First-principles data

the breaking of the Si-N bond of the SiN_x model cluster Si(NH₂)F₂-NHSiH₃ by the H₃PO₄/H₃O⁺ pair in water (3 further explicit waters, etchant at 1 mol/L, its parts already together, associative path) was studied in ωB97M-V/C-PCM//B3LYP-D4 (remark: this method missed its lab check; the change with temperature is unreliable; probably overstates the barrier, as another protonated group would leave first; ωB97M-V's Si-N barriers are far below those from measured etch rates), where its log10 of the Eyring rate per bond in s⁻¹ (80 °C, 1 mol/L of preassociated etchant) equals 5.4 and its log10 of the Eyring rate per bond in s⁻¹ (160 °C, 1 mol/L of preassociated etchant) equals 6.9.
Within PBE0-D3(BJ)/SMD//B3LYP-D4, In-O bond breaking by H2O in the water-solvated InCl₂(H₂O)-OIn(OH)₂(H₂O) cluster model of In₂O₃ (3 further explicit waters, in pure water, hydrolysis) (remark: this method missed its lab check; the change with temperature is unreliable; the metal has fewer neighbors than in many solids, so may react far more easily than its film; the metal may hold too few waters; ωB97M-V's barriers on metals are below measured ones; forms with a further bridge, which can be much lower, were left out) is found to have a log10 of the Eyring rate per bond in s⁻¹ (80 °C, in pure water) of 7.1 and a log10 of the Eyring rate per bond in s⁻¹ (160 °C, in pure water) of 8.3.